{"formula": "Hf(NEt2)4 adsorbed on Si(100)-(2×1), with one OH and one H on each dimer, and every OH on the same side of the row", "case": "coverage 0.42 per nm², reacted: HfC16H41N4 (with H from the surface, on O)", "xc": "ωB97M-V//r2SCAN+rVV10", "remark": "not checked against measurements; other products may be lower", "E_ads for reactive adsorption from the gas phase (negative if exothermic) [eV]": -2.20}
{"formula": "atomic Cl adsorbed on amorphous SiO2 with 2.1 OSiMe3 and 2.1 OH per nm²", "case": "coverage 0.69 per nm², reacted: on 1 Si, CH3 came loose from the slab, and in the surface 1 Si-C bond opened", "xc": "r2SCAN+rVV10", "remark": "not checked against measurements; one small patch, and a learned potential made the glass; the surface is metastable, as it has a lower form; other products may be lower", "E_ads for reactive adsorption from the gas phase (negative if exothermic) [eV]": -1.35}
{"formula": "(benzene)(1,3-cyclohexadiene)ruthenium adsorbed on bare RuAl(110)", "case": "coverage 1.00 per nm², reacted: split into RuC12H13 (on Al and Ru) and H (on Ru), 3 Ru-C and 1 C-H bonds opened", "xc": "vdW-DF2", "remark": "the same calculation in r2SCAN+rVV10 missed its lab check; other products may be lower", "E_ads for reactive adsorption from the gas phase (negative if exothermic) [eV]": -1.10}
{"formula": "H2O adsorbed on the clean m-HfO2(001) surface", "case": "coverage 0.95 per nm², reacted: split into OH (on Hf) and H (on O), 1 O-H bond opened", "xc": "ωB97M-V//r2SCAN+rVV10", "remark": "the surface is metastable, as it has a lower form; other products may be lower", "E_ads for reactive adsorption from the gas phase (negative if exothermic) [eV]": -2.63}
{"formula": "AlEt3 adsorbed on bare amorphous InGaZnO4", "case": "coverage 0.86 per nm², reacted: split into AlC4H10 (on O) and C2H5 (on Ga), 1 Al-C bond opened", "xc": "rev-vdW-DF2//r2SCAN+rVV10", "remark": "not checked against measurements; one small patch, and a learned potential made the glass; counts from the monomer, though the vapour can be largely dimers; other products may be lower", "E_ads for reactive adsorption from the gas phase (negative if exothermic) [eV]": -3.75}
{"formula": "dicobalt hexacarbonyl tert-butylacetylene adsorbed on bare Ir(111)", "case": "coverage 0.63 per nm², reacted: split into Co2C10H9O4 (on Ir), 2 × CO (on Ir) and H (on Ir), 1 C-H and 2 Co-C bonds opened", "xc": "vdW-DF2", "remark": "the same calculation in r2SCAN+rVV10 missed its lab check; other products may be lower", "E_ads for reactive adsorption from the gas phase (negative if exothermic) [eV]": -3.51}
{"formula": "SiH(NMe2)3 adsorbed on hydroxylated anatase TiO2(001), with 4.7 terminal OH per nm²", "case": "coverage 0.78 per nm², reacted: its Si on 1 O, rearranged, and in the adsorbate 1 Si-H bond opened and 1 N-H bond formed, and in the surface 1 O-H bond opened and 1 O-H bond formed", "xc": "RPBE-D3//r2SCAN+rVV10", "remark": "not checked against measurements; electrons probably enter the slab's conduction band, so it's sensitive to the cell and method; the real surface's reconstruction is left out; other products may be lower", "E_ads for reactive adsorption from the gas phase (negative if exothermic) [eV]": -1.31}
{"formula": "MeSO3H adsorbed on Ru(0001), with a quarter layer of O in hcp hollows (2×2)", "case": "coverage 0.99 per nm², reacted: split into CH3SO3 (on Ru) and H (on O), 1 O-H bond opened", "xc": "vdW-DF2", "remark": "not checked against measurements; other products may be lower", "E_ads for reactive adsorption from the gas phase (negative if exothermic) [eV]": -1.43}
{"formula": "SiMe2Cl2 adsorbed on bare Ge(100), with buckled dimers (p(2×2))", "case": "coverage 0.78 per nm², reacted: split into SiC2H6Cl (on Ge) and Cl (on Ge), 1 Si-Cl bond opened", "xc": "rev-vdW-DF2//r2SCAN+rVV10", "remark": "the same calculation in r2SCAN+rVV10 missed its lab check; other products may be lower", "E_ads for reactive adsorption from the gas phase (negative if exothermic) [eV]": -1.32}
{"formula": "O3 on NH-terminated θ-TaN(0001), a complete NH layer occupying the next N sites", "case": "coverage 1.12 per nm², reacted: split into O (on Ta) and O2H (with H from the surface, on Ta), 1 O-O bond opened", "xc": "vdW-DF2", "remark": "not checked against measurements; an idealized termination; other products may be lower", "E_ads for reactive adsorption from the gas phase (negative if exothermic) [eV]": -6.25}
{"formula": "SiI4/a-Al2O3 with 7.2 surface OH groups per nm²", "case": "coverage 0.90 per nm², reacted: split into SiI3 (on O) and I (unbound), 1 I-Si bond opened", "xc": "r2SCAN+rVV10", "remark": "not checked against measurements; one small patch, and a learned potential made the glass; the surface is metastable, as it has a lower form; other products may be lower", "E_ads for reactive adsorption from the gas phase (negative if exothermic) [eV]": -1.75}
{"formula": "HF on the clean bixbyite In2O3(111) surface", "case": "coverage 0.56 per nm², reacted: split into F (on In) and H (on O), 1 F-H bond opened", "xc": "r2SCAN+rVV10", "remark": "not checked against measurements; other products may be lower", "E_ads for reactive adsorption from the gas phase (negative if exothermic) [eV]": -2.17}
{"formula": "MoO2Cl2 on fluorinated rutile SnO2(110) (4.7 terminal F and 4.7 bridging F per nm²)", "case": "coverage 0.78 per nm², reacted: MoO2FCl2 (with F from the surface, on F and Sn)", "xc": "r2SCAN+rVV10", "remark": "not checked against measurements; depends on the slab's thickness; other products may be lower", "E_ads for reactive adsorption from the gas phase (negative if exothermic) [eV]": -0.85}
{"formula": "N atom adsorbed on bare RuO2(110)", "case": "coverage 0.85 per nm², reacted: NO (with O from the surface, on Ru)", "xc": "rev-vdW-DF2", "remark": "the same calculation in r2SCAN+rVV10 missed its lab check; other products may be lower", "E_ads for reactive adsorption from the gas phase (negative if exothermic) [eV]": -4.63}
{"formula": "EtOH adsorbed on bare AlN(10-10)", "case": "coverage 1.08 per nm², reacted: split into C2H5O (on Al) and H (on N), 1 O-H bond opened", "xc": "ωB97M-V//r2SCAN+rVV10", "remark": "not checked against measurements; other products may be lower", "E_ads for reactive adsorption from the gas phase (negative if exothermic) [eV]": -3.31}
{"formula": "ZnEt2 adsorbed on hydroxylated wurtzite ZnO(0001), with 5.6 bridging OH per nm²", "case": "coverage 0.92 per nm², reacted: split into ZnC2H5 (on O) and C2H5 (on Zn), 1 Zn-C bond opened", "xc": "rev-vdW-DF2//r2SCAN+rVV10", "remark": "not checked against measurements; the slab has an unscreened polarization field; other products may be lower", "E_ads for reactive adsorption from the gas phase (negative if exothermic) [eV]": -1.61}